Calculated properties

monoclinic Ga2AgCuPo2Se2 (C2) by r2SCAN+rVV10 => closest Cu–Se contact distance 2.42 Å, closest Ga–Se contact distance 2.46 Å, closest Ag–Se contact distance 2.60 Å, closest Cu–Po contact distance 2.68 Å
monoclinic WTaCe2N6 (P21/c) by r²SCAN => closest W–N contact distance 2.01 Å, closest Ta–N contact distance 2.06 Å, closest Ce–N contact distance 2.36 Å
orthorhombic ScKP2S6 (Fdd2) by r2SCAN+rVV10 => closest P–S contact distance 2.02 Å, closest Sc–S contact distance 2.57 Å, closest K–S contact distance 3.12 Å
orthorhombic PtPb2CaO6 (Cmmm) by r²SCAN => closest Pt–O contact distance 1.99 Å, closest Pb–O contact distance 2.17 Å, closest Ca–O contact distance 2.37 Å
monoclinic VTl2Br6 (C2/m) by r2SCAN+U+rVV10 => closest V–Br contact distance 2.46 Å, closest Tl–Br contact distance 3.38 Å
rhombohedral NpPa3Na4N8 (R-3m) by r²SCAN => closest Np–N contact distance 2.28 Å, closest Pa–N contact distance 2.30 Å, closest Na–N contact distance 2.71 Å
Zr5Ni (Cm) by r²SCAN => closest Zr–Ni contact distance 2.62 Å, closest Zr–Zr contact distance 3.05 Å
Rb3Zr2P5S18 (Cc) by r2SCAN+rVV10 => closest P–S contact distance 1.96 Å, closest Zr–S contact distance 2.57 Å, closest Rb–S contact distance 3.39 Å
Hf3GeN2 (P63/mmc) by r²SCAN => closest Hf–N contact distance 2.24 Å, closest Hf–Ge contact distance 2.81 Å
orthorhombic MnZn2N3 (Cmc21) by r²SCAN => closest Mn–N contact distance 1.74 Å, closest Zn–N contact distance 2.00 Å
Ti6MoPd (I4/mmm) by r²SCAN => closest Ti–Mo contact distance 2.71 Å, closest Ti–Pd contact distance 2.71 Å, closest Ti–Ti contact distance 2.80 Å
MnCoAl2 (I4/mmm) by r²SCAN => closest Co–Al contact distance 2.55 Å, closest Mn–Al contact distance 2.55 Å
KNa2AsBr6 (R3) by r2SCAN+rVV10 => closest As–Br contact distance 2.63 Å, closest Na–Br contact distance 2.89 Å, closest K–Br contact distance 3.15 Å
hexagonal SnNb3B2 (P63/mmc) by r²SCAN => closest Nb–B contact distance 2.24 Å, closest Nb–Sn contact distance 2.96 Å
KInSiSe3 (P-1) by r2SCAN+rVV10 => closest Si–Se contact distance 2.24 Å, closest In–Se contact distance 2.90 Å, closest K–Se contact distance 3.33 Å
orthorhombic NaKGeO3 (Pna21) by r²SCAN => closest Ge–O contact distance 1.71 Å, closest Na–O contact distance 2.24 Å, closest K–O contact distance 2.79 Å
monoclinic PbCs4O4 (P21/c) by r2SCAN+rVV10 => closest Pb–O contact distance 2.08 Å, closest Cs–O contact distance 2.79 Å
monoclinic PuY2K3S6 (C2/m) by r2SCAN+rVV10 => closest Y–S contact distance 2.76 Å, closest Pu–S contact distance 2.80 Å, closest K–S contact distance 3.15 Å
orthorhombic Zn2CuIr (Pmmn) by r²SCAN => closest Ir–Zn contact distance 2.60 Å, closest Cu–Zn contact distance 2.61 Å
orthorhombic Cs3PO3F2 (Fmm2) by r²SCAN => closest P–O contact distance 1.51 Å, closest P–F contact distance 1.66 Å, closest Cs–F contact distance 2.88 Å
monoclinic C2H3K2O5P (P21/c) by r2SCAN+rVV10 => closest H–O contact distance 1.03 Å, closest H–C contact distance 1.09 Å, closest C–O contact distance 1.25 Å, closest P–O contact distance 1.50 Å, closest K–O contact distance 2.65 Å
Cu5Al6 (Immm) by r²SCAN => closest Cu–Al contact distance 2.50 Å
tetragonal Ga2CuNiCa (I-4m2) by r²SCAN => closest Cu–Ga contact distance 2.39 Å, closest Ni–Ga contact distance 2.39 Å, closest Ca–Ni contact distance 3.23 Å
trigonal IrYLaO6 (P-31c) by r²SCAN => closest Ir–O contact distance 1.93 Å, closest Y–O contact distance 2.24 Å, closest La–O contact distance 2.44 Å
rhombohedral In2AgTlCl8 (R-3) by r2SCAN+rVV10 => closest In–Cl contact distance 2.37 Å, closest Ag–Cl contact distance 2.72 Å, closest Tl–Cl contact distance 3.53 Å
Ca3Ir2Sn4 (C2/m) by r²SCAN => closest Ir–Sn contact distance 2.55 Å, closest Ca–Ir contact distance 3.11 Å, closest Ca–Sn contact distance 3.27 Å
orthorhombic Pd5CaP2 (Immm) by r²SCAN => closest Pd–P contact distance 2.29 Å, closest Ca–P contact distance 3.11 Å
CuInTiS4 (Imma) by r²SCAN => closest Cu–S contact distance 2.29 Å, closest Ti–S contact distance 2.46 Å, closest In–S contact distance 2.56 Å
C5H6BrClN4 (C2/c) by r2SCAN+rVV10 => closest H–N contact distance 1.01 Å, closest C–H contact distance 1.09 Å, closest C–N contact distance 1.32 Å, closest C–C contact distance 1.37 Å, closest C–Cl contact distance 1.74 Å, closest C–Br contact distance 1.88 Å
orthorhombic PtAg3F8 (C222) by r²SCAN => closest Pt–F contact distance 1.94 Å, closest Ag–F contact distance 2.11 Å
HfNi2Pd (P4/mmm) by r²SCAN => closest Hf–Ni contact distance 2.67 Å, closest Ni–Pd contact distance 2.67 Å
trigonal Cr2PSe6 (P-31m) by r2SCAN+rVV10 => closest P–Se contact distance 2.43 Å, closest Cr–Se contact distance 2.50 Å